Calculated properties

Compound  Symmetry  Method  Volume per atom [Å³/atom]
Ta2WCu  Fm-3m  PET-OMat-S (machine-learned potential)  16.4
BaSrHf3S8  Cm  DFT (LDA)  24.8